{"formula": "LiCu2TaS4", "sg": "P-42m", "case": "(001) surface", "xc": "r²SCAN", "remark": "may be polar", "surface energy σ [J m-2]": 0.58}
{"formula": "chalcopyrite magnesium silicon arsenide", "case": "(102) facet", "xc": "r²SCAN+rVV10", "surface energy σ [J m-2]": 0.87}
{"formula": "La6Ni6P16S", "sg": "I-43m, #217", "case": "(211) facet, non-spin-polarized", "xc": "r²SCAN", "surface energy σ [J m-2]": 1.20}
{"formula": "Pt2Hg", "sg": "P-3m1, #164", "case": "(01-12) facet", "xc": "r²SCAN+rVV10", "remark": "perhaps lowered by a distortion", "surface energy σ [J m-2]": 1.15}